## Cs3Sb (#221)
r2SCAN+rVV10 results
magnetic moment per atom: 0.00 μB per atom